First-principles data

- V2Ta3C5 [C2/m], C-site P (next to 3 Ta and 3 V), substituted fraction x = 1/15: DFT-r2SCAN substitutional energy 1.1 eV
- B2 CoSi: vdW-DF-C09 mean density of states in a window of roughly ±0.4 eV centred on EF 0.751 states/eV per atom, near-EF spin polarization -25.77 %, max. atomic spin moment ms 0.393 μB
- NiRb2Br4Cl2 [I4/mmm], neutral Rb vacancy, 36-atom supercell, elemental reference states: DFT-r2SCAN (remark: doubtful: a missing or small moment may come from starting with too little spin, or none) formation energy E_f 5.2 eV
- Ti3Mo5 [C2/m]: DFT-HSE06 (remark: doubtful: it includes the strain energy of another functional's geometry) E_form -0.1 eV per atom
- WMo3C4 [Pmn21]: DFT-HSE06 (remark: doubtful: it includes the strain energy of another functional's geometry) E_form -0.2 eV per atom
- calcium titanate-type Al2MgO4, Mg-site P, 25% P substitution: r2SCAN+D3(BJ) (remark: doubtful) calculated largest Eg near the Fermi energy 2.148 eV
- Bi3Sb3O3AsS5 [Cm], close pair: r2SCAN+D3(BJ) calculated energy separation between the highest filled and lowest empty states 0.000 eV
- Ca4TeSF4 [Cmmm]: mBEEF E_form -3.3 eV per atom
- InGaTe2, Ni substituting for In in a sheet, 1 in 9: DFT-PBEsol (remark: doubtful) work function Φ 4.9 eV
- Bi2CuKS4 [P2_1]: DFT (LDA) calculated largest Eg near the Fermi energy 0.690 eV, calculated energy separation between the highest filled and lowest empty states 0.690 eV
- ZnFrAs [P-6m2]: DFT-PBEsol softest optical mode frequency at q = 0 (negative if unstable) 52.58 cm⁻¹
- MgZr12Al3 [P4/mmm], Sn substituting for Al (site 1 of 2), 1 in 6: MS0 (remark: doubtful: it includes the strain energy of another functional's geometry) substitutional energy -0.5 eV